Calculated properties

With DFT-r2SCAN, we obtain for B substituting for Si at the (113) twin boundary in C54 TiSi2 (substituting on the most open Si site, one solute atom per 0.72 nm², with a the shortest axis and c the longest) (remark: not checked against measurements; the solute relaxes over 1 Å off that site) an energy of the segregated solute minus that of the solute on a substitutional site in bulk TiSi₂ of -0.83 eV. With DFT-PBEsol, we obtain for Cl substituting for Ti at the metastable form of the coincidence interface of C54 TiSi2(001) with N-terminated TiN(111) (one solute atom per 1.38 nm², matched at 7:19 surface cells, rotated by 4.2°, TiN strained by -3.1% and -3.6%, with a the shortest axis and c the longest) (remark: not checked against measurements; an idealized interface, with no sites tried inside the TiN; the clean interface may be only metastable; the solute relaxes over 1 Å off that site) an energy of the solute at its most stable segregation site minus that on a substitutional site in bulk TiSi₂ of -2.46 eV. Calculations on S substituting for Ti at the metastable form of the coincidence interface of C54 TiSi2(001) with N-terminated wurtzite AlN(000-1) (1 solute atom/0.79 nm², supercell matching 4:9 surface cells, rotation θ = 0.1°, ε(AlN) = 2.5%, 1.9%, with a < b < c) with DFT-r2SCAN (remark: not checked against measurements; an idealized interface, with no sites tried inside the AlN; the clean interface may be only metastable; the solute relaxes over 1 Å off that site) yield an energy of the solute at its most stable segregation site minus that on a substitutional site in bulk TiSi₂ of -3.45 eV. With DFT-r2SCAN, we obtain for Cl substituting for Ti at the coincidence interface of C54 TiSi2(001) with Si-terminated 3C-SiC(111) (substituting on the most compressed Ti site, one solute atom per 0.59 nm², matched at 3:7 surface cells, rotated by 10.7°, SiC strained by 1.6% and 1%, with a the shortest axis and c the longest) (remark: not checked against measurements; an idealized interface, with no sites tried inside the SiC; the two sides sheared, so it depends on the coverage; the solute relaxes over 1 Å off that site) an energy of the segregated solute minus that of the solute on a substitutional site in bulk TiSi₂ of -0.91 eV.